decomposition of surface-bound CH₃C(C)CH₂ to surface-bound CH₃C(C)CH and hydrogen adatom on Ir(111) by harmonic transition-state theory on r2SCAN+rVV10//rev-vdW-DF2 (remark: the same calculation in rev-vdW-DF2 missed its lab check on barriers) -> log10(k_f/s⁻¹) at 200 °C 7.9, log10(k_f/s⁻¹) at 300 °C 8.9, log10(k_f/s⁻¹) at 400 °C 9.5, log10 of the reverse reaction rate per site in s⁻¹ at unit coverages and 300 °C 7.2
reaction of adsorbed MoCl₄ with adsorbed H to give adsorbed MoCl₃ and adsorbed HCl on Mo(110) pre-covered with 5.3 H atoms per nm², in-plane cell area 1.12 nm² by harmonic transition-state theory on optB88-vdW//rev-vdW-DF2 (remark: the same calculation in rev-vdW-DF2 missed its lab check on clean surfaces' barriers; it may split as it lands; no saddle, and the path may rise further; may be too fast, as any rise to the separated fragments isn't counted) -> log10(k_f/s⁻¹) at 200 °C, per site at unit coverages -12.6, log10(k_f/s⁻¹) at 300 °C, per site at unit coverages -7.7, log10(k_f/s⁻¹) at 400 °C, per site at unit coverages -4.4